{"compound": "BaNd₂O₄", "space_group": "Pnma, No. 62", "method": "r²SCAN", "rms displacement at 298 K (O, a) [Å]": 0.099, "rms displacement at 298 K (O, b) [Å]": 0.083, "rms displacement at 298 K (O, c) [Å]": 0.093}
{"compound": "Ba₂SrO₃", "space_group": "Fddd, No. 70", "method": "r²SCAN", "rms displacement at 298 K (O, a) [Å]": 0.107, "rms displacement at 298 K (O, b) [Å]": 0.107, "rms displacement at 298 K (O, c) [Å]": 0.107}
{"compound": "Ag₂CdSiS₄", "space_group": "I4̄2m, No. 121", "method": "r²SCAN", "rms displacement at 298 K (S, c) [Å]": 0.123, "rms displacement at 298 K (S, perpendicular to c) [Å]": 0.127}
{"compound": "SrAg₂TiF₈", "space_group": "P2/m, No. 10", "method": "r²SCAN", "rms displacement at 298 K (Ti, a) [Å]": 0.111, "rms displacement at 298 K (Ti, b) [Å]": 0.091, "rms displacement at 298 K (Ti, c) [Å]": 0.121, "rms displacement at 298 K (F, a) [Å]": 0.159, "rms displacement at 298 K (F, b) [Å]": 0.139, "rms displacement at 298 K (F, c) [Å]": 0.152}
{"compound": "Cs₂UO₄", "space_group": "I4/mmm, No. 139", "method": "r²SCAN", "rms displacement at 298 K (Cs, c) [Å]": 0.119, "rms displacement at 298 K (Cs, perpendicular to c) [Å]": 0.118, "rms displacement at 298 K (U, c) [Å]": 0.089, "rms displacement at 298 K (U, perpendicular to c) [Å]": 0.064, "rms displacement at 298 K (O, c) [Å]": 0.117, "rms displacement at 298 K (O, perpendicular to c) [Å]": 0.113}
{"compound": "SrAl₂SiO₃N₂", "space_group": "P2₁2₁2₁, No. 19", "method": "r²SCAN", "rms displacement at 298 K (N, a) [Å]": 0.066, "rms displacement at 298 K (N, b) [Å]": 0.067, "rms displacement at 298 K (N, c) [Å]": 0.095}
{"compound": "K₂Mo₂O₇", "space_group": "P1̄, No. 2", "method": "r²SCAN", "rms displacement at 298 K (O, a) [Å]": 0.145, "rms displacement at 298 K (O, b) [Å]": 0.131, "rms displacement at 298 K (O, c) [Å]": 0.147}
{"compound": "alpha-Na₂UO₄", "method": "r²SCAN", "rms displacement at 298 K (O, a) [Å]": 0.102, "rms displacement at 298 K (O, b) [Å]": 0.107, "rms displacement at 298 K (O, c) [Å]": 0.093}
{"compound": "LaBS₃", "space_group": "Pna2₁, No. 33", "method": "r²SCAN", "rms displacement at 298 K (La, a) [Å]": 0.102, "rms displacement at 298 K (La, b) [Å]": 0.098, "rms displacement at 298 K (La, c) [Å]": 0.089, "rms displacement at 298 K (B, a) [Å]": 0.109, "rms displacement at 298 K (B, b) [Å]": 0.097, "rms displacement at 298 K (B, c) [Å]": 0.099}
{"compound": "GaCrV₃Se₈", "space_group": "R3m, No. 160", "method": "r²SCAN", "rms displacement at 298 K (Ga, c) [Å]": 0.087, "rms displacement at 298 K (Ga, perpendicular to c) [Å]": 0.086, "rms displacement at 298 K (Cr, c) [Å]": 0.082, "rms displacement at 298 K (Cr, perpendicular to c) [Å]": 0.088, "rms displacement at 298 K (V, c) [Å]": 0.097, "rms displacement at 298 K (V, perpendicular to c) [Å]": 0.084}
{"compound": "SrBiO₃", "space_group": "P2₁/c, No. 14", "method": "r²SCAN", "rms displacement at 298 K (Sr, a) [Å]": 0.096, "rms displacement at 298 K (Sr, b) [Å]": 0.091, "rms displacement at 298 K (Sr, c) [Å]": 0.099, "rms displacement at 298 K (Bi, a) [Å]": 0.073, "rms displacement at 298 K (Bi, b) [Å]": 0.069, "rms displacement at 298 K (Bi, c) [Å]": 0.072}
{"compound": "ErAl3(BO3)4", "space_group": "R32", "method": "r²SCAN", "rms displacement at 298 K (Er, c) [Å]": 0.069, "rms displacement at 298 K (Er, perpendicular to c) [Å]": 0.072, "rms displacement at 298 K (Al, c) [Å]": 0.061, "rms displacement at 298 K (Al, perpendicular to c) [Å]": 0.057, "rms displacement at 298 K (B, c) [Å]": 0.070, "rms displacement at 298 K (B, perpendicular to c) [Å]": 0.059}